According to DFT-r2SCAN, tetragonal Ga4Ir5V in P4/mmm has an average Bader volume of V of 9.3 Å^3, an average Bader volume of Ir of 18.1 Å^3 and an average Bader volume of Ga of 9.7 Å^3.

According to r2SCAN+rVV10, rhombohedral GaPdCa2 in R3m has an unscreened free-carrier plasma energy ħω_p of 4.55 eV, a smallest principal value of unscreened ħω_p of 4.25 eV, a lowest plasmon energy of 8.03 eV, a plasmonic quality factor −ε_1/ε_2 at 633 nm of 1.4, an α_s (opaque sample) of 31 % and a daylight transmission at 10 nm thickness of 59 %.

At the DFT-r2SCAN level, hexagonal Ag2Pd3Sr in P6/mmm shows a reflectance (λ = 450 nm) of 54 %, a reflectance (λ = 550 nm) of 55 %, a reflectance (λ = 633 nm) of 58 % and a reflectance (λ = 650 nm) of 59 %.

According to DFT-r2SCAN, Cu5Ag2 in I4/mmm has an average volume per atom of 13 Å^3/atom.

According to DFT-r2SCAN, orthorhombic Co6MnHf2 in Fmmm has a N(E_F) of 0.63 per eV per atom.

At the DFT-r2SCAN level, tetragonal Cu6PdNi in P4/mmm shows a (ρλ)_max (worst transport axis) of 8.67 ×10⁻¹⁶ Ω m².

According to r2SCAN+rVV10, monoclinic SmPr2K3Se6 in C2/m has a b-axis electron effective mass of 0.47 m0, a m_e*[100] of 0.47 m0 and a conduction-band effective mass normal to the (001) plane of 0.72 m0.

At the r2SCAN+rVV10 level, orthorhombic HgCs2Br4 in Pnma shows a minimum mercury–bromine bond distance d_min of 2.60 Å and a minimum cesium–bromine bond distance d_min of 3.60 Å.

At the r2SCAN+U level, monoclinic PmCeCl5 in P21/m shows a hole mass 2° off the a-axis of 3.2 m0, a m_h* along b of 7.6 m0 and a hole effective mass m_h* at 2° from the (001) normal of 22 m0.

According to DFT-r2SCAN, rhombohedral Pd9Sc2Ca in R-3m has an absorptive part of the interband relative permittivity at 0.5 eV of 64, an absorptive part of the interband relative permittivity at 0.75 eV of 44, an absorptive part of the interband relative permittivity at 1 eV of 46, an absorptive part of the interband relative permittivity at 1.25 eV of 40, an absorptive part of the interband relative permittivity at 1.5 eV of 32 and an absorptive part of the interband relative permittivity at 2 eV of 19.

According to r2SCAN+rVV10, In2Pu2Br7 in Cmmm has a net magnetization of 1.0 Bohr magnetons per atom.

At the DFT-r2SCAN level, BaPt3Al2 in P6/mmm shows a zz component of the Ba electric-field-gradient tensor in its principal axis system of 7.01 ×10²¹ V/m², a η of the EFG at Ba of 0.00, a Ba quadrupolar coupling constant C_Q (absolute value) of 40.0 MHz, a maximum barium nuclear quadrupole resonance (NQR) frequency of 20.0 MHz, a zz component of the Al electric-field-gradient tensor in its principal axis system of -2.25 ×10²¹ V/m² and a η of the EFG at Al of 0.00.

According to DFT-r2SCAN, Rh2Ir3Cu in C2/c has a (ρλ)_max (worst transport axis) of 12.1 ×10⁻¹⁶ Ω m².

According to r2SCAN+rVV10, Sr6Bi2ON in Fm-3m has a ħω_p of 2.80 eV, a r.m.s. Fermi speed of 5.96 ×10⁵ m/s and a resistivity–mean free path product (ρλ) of 37.7 ×10⁻¹⁶ Ω m².

At the r2SCAN+rVV10 level, Zr2GaTe in Cmcm shows a reflectance (λ = 450 nm) of 40 %, a reflectance (λ = 550 nm) of 41 %, a reflectance (λ = 633 nm) of 43 % and a reflectance (λ = 650 nm) of 43 %.

According to DFT-r2SCAN, antiperovskite BiMg3N has an electron effective mass m* of 0.23 m0.